Computed values

Within GLLB-SC, Ba2PCl in R-3m (+3% uniaxial strain along [1-100]) is found to have a calculated band gap of 2.5 eV.

Within SevenNet-l3i5+D3(BJ) (machine-learned potential), Li2H2OS in Pm is found to have a wavenumber of the lowest-lying optical phonon at the Brillouin zone centre (negative if imaginary) of -181.8 cm^-1.

tetragonal PbTiO3 in P4mm (+3% biaxial strain in the (001) plane, other dimensions held) was studied in r2SCANh, where its calculated band gap equals 2.9 eV.

Within DFT (PBEsol), copper indium gallium oxide (Cu₄In₃GaO₈) in P2/m, No. 10 (+3% uniaxial strain along [100], other dimensions held) (remark: doubtful: the gap is so narrow that the bands may be inverted) is found to have a m_e* of 0.47 m₀.